Computed values

CaZnBr2 (R-3m) by PBEsol (remark: doubtful: two programs disagree under PBEsol) -> V/N 39.0 Å^3/atom
Ga2AlP2As (I-4m2), at 1 GPa by PET-OMat-S (machine-learned potential) -> V/N 21.5 Å^3/atom
ordered AgInTe0.5S1.5 (C2) by r2SCAN -> V/N 26.7 Å^3/atom
Cd4STe3 (Pmn21) by Stillinger-Weber (force field) -> V/N 31.5 Å^3/atom
MnIn (P6/mmm) by r2SCAN -> V/N 21.3 Å^3/atom
Ba2LuTaO6 (Fm-3m) by PBEsol -> V/N 14.5 Å^3/atom
HfZr2Pd (P4/mmm) by PBEsol -> V/N 19.8 Å^3/atom
In4GaP4As (I-4m2), at 1 GPa by HSE06 -> V/N 24.7 Å^3/atom